According to r²SCAN on HSE06 geometries, the point defect Ru_Ge in diamond-cubic germanium (at the measured lattice, charge -1, spin 1/2, about C3v symmetry, nucleus: Ge with 4 Ge at 2.44 to 2.45 Å, 10.16 Å from the atom with the most spin, mean of 3 alike) (remark: sensitive to the k-mesh; the isotropic part lacks core polarization) has an isotropic ⁷³Ge hyperfine constant of -11.0 MHz and a ⁷³Ge axial hyperfine parameter b (defined by A∥ = a + 2b) of -0.32 MHz. At the r²SCAN on HSE06 geometries level, Al_Ge-Al_Ge in rutile germanium dioxide (charge -1, spin 1/2, about Cs symmetry, nucleus: Ge with 6 O at 1.84 to 1.97 Å, 1.97 Å from the atom with the most spin) (remark: the isotropic part lacks core polarization) shows an isotropic ⁷³Ge hyperfine constant of 8.71 MHz and a ⁷³Ge axial hyperfine parameter b (defined by A∥ = a + 2b) of 0.29 MHz. According to DD-PBE0 on HSE06 geometries, Mn on Si's site in zinc-blende SiGe (F-43m) (an ordered alloy, charge -1, spin 2, about Cs symmetry, nucleus: Ge with 3 Si at 2.37 to 2.39 Å and 1 Mn at 2.52 Å, 2.52 Å from the atom with the most spin) (remark: may be spin-contaminated; the isotropic part lacks core polarization) has an isotropic ⁷³Ge hyperfine constant of 11.3 MHz and a ⁷³Ge axial hyperfine parameter b (defined by A∥ = a + 2b) of 2.29 MHz. At the HSE06 level, Ge_Si-Se_Si in diamond cubic silicon (Fd-3m) (charge +1, spin 1/2, about C3v symmetry, nucleus: Ge with 3 Si at 2.37 to 2.38 Å and 1 Se at 2.66 Å, part of the defect and with the most spin) (remark: probably depends on the cell's size; the isotropic part lacks core polarization) shows an isotropic ⁷³Ge hyperfine constant of -9.90 MHz and a ⁷³Ge axial hyperfine parameter b (defined by A∥ = a + 2b) of -7.18 MHz. According to r²SCAN on HSE06 geometries, Ge on Al's site next to Si on Al's site in alpha-Al2O3 (R-3c) (charge -1, spin 1/2, about C3 symmetry, nucleus: Ge with 3 O at 2.04 Å, part of the defect and with the most spin) (remark: this charge is never the stable one; the isotropic part lacks core polarization) has an isotropic ⁷³Ge hyperfine constant of 49.3 MHz and a ⁷³Ge axial hyperfine parameter b (defined by A∥ = a + 2b) of -45.3 MHz.